Calculated properties

* bare amorphous Al2O3 surface, reaction Hf(NMe2)4 → Hf(NMe2)3* + NMe2* (Hf(NMe2)4 = tetrakis(dimethylamido)hafnium) at a full inhibitor layer of (dimethylamino)trimethylsilane (bound by SiMe3(NMe2) → SiC4H12N* + CH3*; 0.9 per nm²), lateral cell area: 1.11 nm²: rev-vdW-DF2//r2SCAN+rVV10 (remark: not checked against measurements; an unconfirmed saddle; one patch of a glass that a learned potential made) transition-state level, with the zero of energy at the separated reactants 0.63 eV, activation barrier from the adsorbed state 1.60 eV
* H_i defect in amorphous In-Ga-Zn oxide, cation ratio In:Ga:Zn = 5:1:6, average over sites, Fermi energy at the conduction band bottom, with respect to ½H2: HISS (remark: a learned potential made the glass; not checked against measurements) formation energy in charge state +1 -0.62 eV, DFE in charge state -1 (hydride only in charge state -1) 0.84 eV